First-principles data

According to r2SCAN-D4//ωB97X-D3(BJ), the electron-attachment-induced fragmentation of vapor-phase HOCO into CO2⁻ and neutral H (parent molecule: hydroxyformyl radical) (remark: not checked against measurements) has a thermochemical threshold energy at 0 K of 0.42 eV.

At the r2SCAN meta-GGA level, an O atom (bonded to 1 In, 1 Ga and 2 Zn; 2.89 Å from the defect) at an O vacancy holding two H (charge +2; as one H on metal and a hydroxyl; the missing O was bonded to 1 Ga and 3 Zn; nearest metals Ga at 1.8 Å, Zn at 2.1 Å, Zn at 2.3 Å, Zn at 2.8 Å and Zn at 3.3 Å) in amorphous In-Ga-Zn oxide (In:Ga:Zn = 1:3:6) (remark: not checked against measurements; a learned potential made the glass; the structure isn't a minimum in HSE06; without the cell's charged background, about 0.2 eV higher per unit of positive charge; with the core hole its sign may differ) shows an initial-state O 1s binding-energy shift (relative to its element's mean in the defect-free film) of 0.42 eV and an initial-state O 1s binding-energy shift (relative to the same atom without the defect) of 0.13 eV.